Calculated properties

crystal; space group; system; theory; remark; result
amorphous HfO2 surface at a coverage of 6.7 OH per nm²; -; N atom (bonded to 2 C and Si, and to Hf of the surface) of intact adsorbed SiH3(NEt2), coverage 0.84 per nm²; r2SCAN+rVV10; one small patch, and a learned potential made the glass; "bond length N-C 1.49 Å; bond length N-Si 1.78 Å; bond length N-Hf (to the surface) 2.68 Å; height above the adsorbate-free surface's top heavy atom -0.8 Å"
Si-Cl acid hydrolysis of Si(SiH3)3-Cl with H3O⁺ (halogen-etched Si cluster model, aqueous); -; 2 further explicit waters, etchant at 1 mol/L, associative path; r2SCAN-D4/SMD//B3LYP-D4; "this method missed its lab check; no saddle was found, so a constrained structure stands in for it; probably too high, as the hydronium must stay beside the bond"; "Gibbs energy of the first transition state relative to the separated reactants (Si-O forms, 25 °C) 82.4 kJ/mol; Gibbs energy of the second transition state relative to the separated reactants (Si-Cl breaks and H transfer, 25 °C) 79.6 kJ/mol"
gaseous Hf(OH)2Cl2; -; -; ωB97X-D3(BJ); -; dipole moment 3.84 D
rutile SnO2(110) hydroxylated to 4.7 terminal OH and 4.7 bridging OH per nm²; -; "O atom (in C2H6GaO; bonded to H and Ga; accepting an H bond from O, donating an H bond to O) of the adsorbed product of the step O-GaEt2* + H2O → O-GaEt(OH)* + C2H6 (earlier: GaEt3 binds at O-H and loses Et as C2H6), coverage 0.78 per nm²"; r2SCAN+rVV10; the product may have lower forms; "bond length O-H 0.99 Å; bond length O-Ga 1.84 Å; hydrogen-bond length from H to its acceptor (accepted from O) 1.39 Å; hydrogen-bond length from H to its acceptor (donated to O) 1.71 Å; height above the adsorbate-free surface's top heavy atom 1.1 Å"
wurtzite GaN; P63mc; As on N's site next to F on N's site, charge +1, spin 1/2, about C1 symmetry, nucleus: F with 3 Ga at 1.99 to 2.29 Å, part of the defect, 2.54 Å from the atom with the most spin; PBEsol on HSE06 geometries; "this charge is never the stable one; in a test radical the isotropic part was over 25% off the all-electron value"; "isotropic ¹⁹F hyperfine coupling a 933 MHz; axial ¹⁹F hyperfine coupling b (A∥ = a + 2b) 95.3 MHz"
KTaO3 perovskite; -; (110) film at +2% biaxial strain, space group Cmm2, pseudocubic axes a ≤ b, single domain at 0 K and fixed strain; DFT-PBEsol; "the same calculation in r2SCAN+rVV10 missed its lab check; the cell is polar, so this may be a frozen ferroelectric's response; the soft mode is very sensitive to the pseudopotentials"; "mean static permittivity 182; static permittivity normal to the film 194; static permittivity along a 255; static permittivity along b 255; static permittivity along c 35.1"
a free-standing (11-20) film of 9 cation layers cut from hexagonal (P-3m1) La2O3; -; indexed on a 3.9 × 3.9 × 6.1 Å cell, bare; one-shot HSE06 on r2SCAN+rVV10 orbitals and geometries; "not checked against measurements; the k-mesh can miss a band edge"; "ionisation energy (mean of both faces) 4.80 eV; electron affinity (mean of both faces) 0.85 eV; calculated band gap (counting any surface states) 4.0 eV"
(101) face of α-cristobalite (SiO2) bearing 4.9 single silanols (≡Si–OH) per square nanometre; -; "reaction Ta-O-H* + TiCl4 → Ta-O-TiCl3* + HCl (next cycle's ligand exchange; following O-H* + TaCl5 → O-TaCl4* + HCl and then O-TaCl4* + H2O → O-TaCl3(OH)* + HCl and then O-TaCl3(OH)* + H2O → O-TaCl2(OH)2* + HCl and then O-TaCl2(OH)2* + H2O → O-TaCl(OH)3* + HCl and then O-TaCl(OH)3* + H2O → O-Ta(OH)4* + HCl; the grafted Ta is bonded to one O and one OH of the surface), 1.63 nm² cell"; HSE06-D3(BJ)//r2SCAN+rVV10; -; lowest unoccupied level of the slab (after the step, with any gaseous product gone, relative to vacuum) -3.66 eV
aluminum arsenide (AlAs); -; vanadium at the Al position, in its lowest form at each charge; hybrid DFT (HSE06); not checked against measurements; "lowest principal value of the elastic dipole (positive if it expands the crystal) (charge -1, Fermi level at the valence band top) 1.9 eV; middle principal value of the elastic dipole (positive if it expands the crystal) (charge -1, Fermi level at the valence band top) 1.9 eV; highest principal value of the elastic dipole (positive if it expands the crystal) (charge -1, Fermi level at the valence band top) 4.9 eV"
reaction Ru(CH2CHCHCH2)(PhEt)* → Ru(PhEt)* + CH2CHCHCH2* on Ru(0001) precovered with 1.3 PhEt per nm²; -; 1.59 nm² cell, PhEt: ethylbenzene; r2SCAN+rVV10//rev-vdW-DF2; "the same calculation in rev-vdW-DF2 missed its lab check on clean surfaces' barriers; an adsorbate's ring lies on the surface, and has nearly left its metal; the barrier may be far too high, as the path may not begin at the reactant's lowest pose; DFT didn't follow the whole path"; activation barrier from the adsorbed reactant 0.49 eV
thermal ALD of MoSi2 on Si-terminated hexagonal MoSi2(10-11) from MoH2Cp2, then SiH3N(CH3)2; -; doses: 10 Pa for 2 s then 100 Pa for 10 s, with 5 s purges; a mean-field microkinetic model on RPBE//rev-vdW-DF2 (worse than guessing on published processes); "this model missed its lab check; growth from the precursor alone may be false; the model has no sink for the precursor's carbon, so any that stays limits growth; saturation is unsure, as dense layers rebuild the surface; no growth of MoSi2, with solid C favoured; that may be false, as this functional puts deposition too far uphill"; "net Mo growth per cycle (400 °C) 0.00 atoms/nm²; net Si growth per cycle (400 °C) 0.00 atoms/nm²"
glassy TiSi2O6; -; one Ar atom, at one cell's lowest site, centred 3.07 Å from the nearest atom of the undisturbed glass, closest contact Ar to O 3.14 Å; rev-vdW-DF2 on r2SCAN+rVV10 geometries; "not checked against measurements; a learned potential made the glass"; solution energy (from the free gas, negative if bound) -0.22 eV
O-covered W(110) (0.50 ML, threefold sites, 2×1); -; Cl atom (bonded to 3 W of the surface) of the adsorbed product of the step MoO2Cl2 → MoO2Cl* + Cl*, coverage 0.88 per nm²; PBEsol ΔSCF on r2SCAN+rVV10 geometries; "its lab check passed, but had no case like this; the product may have lower forms"; core-level Cl 2p3/2 binding energy (from the Fermi level, calibrated to one measured line) 199.28 eV
shorted thin-film capacitor of wurtzite-structured Al0.67Sc0.33N(0001) with Ti-terminated TiN(111) as top and bottom electrodes; -; 8 cation planes thick, ordered alloy with zigzag chains of the rarer cation, rock-salt TiN strained to fit the film, single domain, with 1/3 O added for each outermost cation at its top interface; PBEsol on r2SCAN+rVV10 geometries; "not checked against measurements; the electrode is strained by up to 5.6%; an interface reacted; sensitive to spin; carriers spilled into the film in r2SCAN+rVV10, so barriers and fields reflect a pinned band edge, not the interface"; difference between the polarities in the two interfaces' mean electron barrier (polarized up minus down) 0.26 eV
tantalum hemicarbide (Ta2C); P-3m1, #164; V solute, rich limits set by the pure elements or spontaneous vacancies, ignoring other compounds; optB86b-vdW on r2SCAN geometries; not checked against measurements; "equilibrium activation energy of diffusion as an interstitial, from its most stable site (Ta-rich) 7.66 eV; equilibrium activation energy of diffusion as an interstitial, from its most stable site (C-rich) 8.66 eV"
hydrolysis of the Ge–Si bond in the SiGe cluster model GeH2F-SiH3 by H2O in aqueous solution; -; 3 further explicit waters, in pure water, direct path with no adduct; r2SCAN-D4/SMD//B3LYP-D4; this method missed its lab check; "Gibbs energy of the reactant complex relative to the separated reactants (25 °C) 17.7 kJ/mol; Gibbs energy of the transition state relative to the separated reactants (Ge-O forms, Ge-Si breaks and 3 H transfers, 25 °C) 153.2 kJ/mol; Gibbs energy of the product complex relative to the separated reactants (25 °C) -5.0 kJ/mol"
a-InZnO (In:Zn = 1:1); -; "O atom (bonded to 3 In; 2.56 Å from the defect) at interstitial H (charge -1; as a hydroxyl; nearest metals Zn at 2.5 Å, In at 2.6 Å, In at 2.8 Å, Zn at 2.8 Å and In at 3.5 Å)"; HSE06 on r2SCAN geometries; "such values missed their lab check; a learned potential made the glass; it may ionize in a larger cell; metals trap two of the electrons, and in HSE06 such forms are almost never as stable as charge +1; includes a lasting rearrangement of the glass"; quadrupole coupling C_Q of ¹⁷O 6.25 MHz
O vacancy in the interfacial region of orthorhombic HfO2(100) on amorphous Al2O3; -; 4.2 Å into the amorphous Al2O3 from interface 1, at a site bonded to 3 Al; HISS; "one site in one model; a metastable level in HSE06; the same calculation in HSE06 missed its lab check"; transition level above valence band of orthorhombic HfO2 (+1/0) 4.30 eV
zinc oxide (ZnO); -; complex of Li at the Zn position and Li at the Zn position, charge -1, spin 1/2, about C1 symmetry; PBEsol on HSE06 geometries; -; "net spin on all the Li atoms 0.00 electrons; net spin on all the O atoms 0.87 electrons; net spin on all the Zn atoms 0.12 electrons"
β-Si3N4(0001) with 6.0 NH2 and 6.0 NH per nm²; -; "N atom (in a molecule with no bond to the surface; bonded to 2 C and Ta; N-C 1.45 Å, N-Ta 2.04 Å; one of 4 alike) of intact adsorbed Ta(NMe2)5, coverage 0.67 per nm²"; PBEsol ΔSCF on r2SCAN+rVV10 geometries; its lab check passed, but had no case like this; "core-level N 1s binding energy (from the vacuum level of the adsorbate-free surface, calibrated to one measured line) 402.10 eV; core-level N 1s binding-energy shift (relative to the substrate's own line) 1.55 eV"
bulk AlP (F-43m) in which 1.56% of the aluminum sites are occupied by carbon (impurity density 3.8×10²⁰ cm⁻³); -; periodic array of neutral dopants, at the undoped r2SCAN lattice, no spin-orbit coupling; LAK on r2SCAN geometries; not checked against measurements; "calculated mean energy of the majority-spin impurity band in the gap (above the valence band edge) 1.76 eV; calculated bottom of the majority-spin impurity band in the gap (above the valence band edge) 1.52 eV; calculated top of the majority-spin impurity band in the gap (above the valence band edge) 1.82 eV; filling of the majority-spin impurity band in the gap 97 %; share on C of the majority-spin impurity band in the gap 23 %; share on C's neighbors of the majority-spin impurity band in the gap 42 %"
the gas-phase protolysis BCl2CH3 + HCl → BCl3 + CH4; -; -; transition-state theory with Eckart tunneling on CCSD(T)//ωB97X-D3(BJ); the same calculation in ωB97M-V missed its lab check on rates; "log10 of the rate constant in cm³ molecule⁻¹ s⁻¹ (100 °C, high-pressure limit) -32.8; log10 of the rate constant in cm³ molecule⁻¹ s⁻¹ (200 °C, high-pressure limit) -28.7; log10 of the rate constant in cm³ molecule⁻¹ s⁻¹ (300 °C, high-pressure limit) -26.0; log10 of the rate constant in cm³ molecule⁻¹ s⁻¹ (400 °C, high-pressure limit) -24.1"
H adsorbate on a ferromagnetic Ni(100) slab; -; 1.8 H atoms/nm², most stable site; RPBE on rescaled rev-vdW-DF2 geometries; the same calculation in rev-vdW-DF2 missed its lab check on pure metals; adsorption energy (H taken from gaseous ½ H2, negative if exothermic) -0.34 eV
8-formula-unit SrTiO3 perovskite supercell with 4 Ba substituted for Sr; -; one quasi-random cell, (110) film clamped to the lattice of SrRuO3, space group Ama2; HSE06 on r2SCAN+rVV10 geometries; "not checked against measurements; functionals give different space groups; for one orientation of the dopants"; calculated band gap 3.5 eV
tricarbonyl(1,3-cyclohexadiene)ruthenium adsorbed on bare Cu(111); -; coverage 1.14 per nm², intact; r2SCAN+rVV10; "partly dissociated, with a bond stretched by over 18%; at best metastable, as a reacted form is lower in r2SCAN+rVV10"; "net Bader charge on the adsorbate -0.39 e; work function change on adsorption -0.70 eV"
ordered Hf0.5Zr0.5O2; Pc, #7; complex of La at the Zr position and Sr at the Hf position, polar orthorhombic phase, Hf and Zr in alternate (001) planes, charge 0, spin 1/2, about C1 symmetry, nucleus: La with 8 O at 2.20 to 2.91 Å, part of the defect, 4.7 Å from the atom with the most spin; PBEsol on HSE06 geometries; the defect's images may have set the spin's place; net spin on the atom (in its Voronoi cell) 0.009 electrons
bilayer of H-WSeTe (Te-W-Se from the bottom) on H-WSeTe (Se-W-Te from the bottom) in AbA AbA stacking; -; sites lettered from the bottom, anions in capitals; optB86b-vdW; "not checked against measurements; sensitive to the choice of valence shells"; "energy relative to AbA BcB stacking 73.51 meV per unit cell; interlayer spacing between the facing atomic planes 4.183 Å"
Nb on Hf's site near the interface of monoclinic HfO2(001) on amorphous SiO2; -; 1.0 Å into the monoclinic HfO2 from interface 2, at a site bonded to 7 O; hybrid DFT (HSE06); "one site in one model; this method missed its lab check"; "vertical level above valence band of monoclinic HfO2 (charge +1 to 0) 5.41 eV; relaxation energy after the vertical transition (charge +1 to 0) 1.28 eV; vertical level above valence band of monoclinic HfO2 (charge 0 to +1) 2.98 eV; relaxation energy after the vertical transition (charge 0 to +1) 1.15 eV; mass-weighted displacement ΔQ between the charge states (+1/0) 4.1 amu^½ Å"
surface formed by adsorbing 10.6 O per nm² on clean NiSi(010) (Miller indices in the Pnma cell whose shortest axis is b); -; reaction 1/2 O2(g) → O(surface), 1.13 nm² cell; rev-vdW-DF2//r2SCAN+rVV10; "not checked against measurements; a rebuilt layer, which a real surface needn't reach; the starting surface has a lower form"; "mean reaction energy (from zero up to this coverage) -3.89 eV; mean reaction energy (from 7.1 per nm² up to this coverage) -4.14 eV"
Cl out-diffusion at Si-terminated IrSi(011); -; axes b < a < c, 1.3 Cl atoms/nm², from its most stable site 2.15 to 4.3 Å deep to that up to 2.15 Å deep; rev-vdW-DF2; "not checked against measurements; a whole plane shifted sideways, so it may depend on the slab's size; metastable, as a structure with a displaced host atom lies lower; the saddle leads to a state with a displaced host atom; not the effective barrier, as the route passes a lower minimum that would trap the atom"; energy of the saddle point relative to the starting site (without zero-point energy) 1.12 eV
molybdenum phosphide (MoP); P-6m2, #187; Nb hopping between interstitial positions; DFT (r2SCAN); not checked against measurements; "migration barrier (within the (001) plane) 1.45 eV; migration barrier (in all three dimensions) 1.77 eV; solution energy at the highest saddle (against bulk Nb) 8.08 eV; energy of the true interstitial above the lowest form, where it takes a host atom's site 0.60 eV; migration barrier as a true interstitial, never resting on a host atom's site 0.84 eV"
nickel monoaluminide (NiAl); Pm-3m, #221; kink in the [1-11]-oriented step on the (110) surface, unreconstructed, from the vicinal (10 7 -2) surface with kinks 11.6 Å apart and terraces 8.5 Å wide, the sort of kink that has 0.5 fewer Al atoms than the crystal and its terraces would have; DFT-PBEsol; -; "lowering of the kink energy by relaxation -72 meV; number of missing neighbours per kink (within 2.98 Å, beyond the straight step's) 0.67"